Within HSE06, Ge substituting for Pt in L12 Pt3In [Pm-3m] (1 in 24) (remark: doubtful) is found to have a substitution energy E_sub of -0.64 eV.